Calculated properties

According to hybrid DFT (HSE06), interstitial B in BN (F-43m) (charge +2, spin 1/2, about C3v symmetry, nucleus: B with 4 N at 1.53 to 1.60 Å, 2.33 Å from the atom with the most spin, mean of 3 alike) (remark: this charge is never the stable one) has a C_Q(¹¹B) of 0.99 MHz, a quadrupolar asymmetry parameter η_Q of 0.67, a ∫(ρ↑ − ρ↓) dV over the atom's Voronoi cell of 0.023 electrons, a site-projected net spin of s character (PAW sphere) of 0.004 electrons and a p-projected spin magnetization within the atom's PAW sphere of 0.013 electrons.